DFT results

## hexagonal CaNi (space group P63/mmc)
r²SCAN+rVV10 results
net magnetization: 0.05 Bohr magnetons per atom

## Mg2GeSe4 (space group Pnma), Se on Ge's site
r²SCAN with HSE06 band edges results
remark: further charges may be stable
(+/0) CTL above the VBM: 0.67 eV
donor ionization energy (+/0): 1.76 eV
acceptor ionization energy (0/-): 1.69 eV
(0/-) CTL below the CBM: 0.74 eV
(-/2-) CTL above the VBM: 1.99 eV
(-/2-) CTL below the CBM: 0.44 eV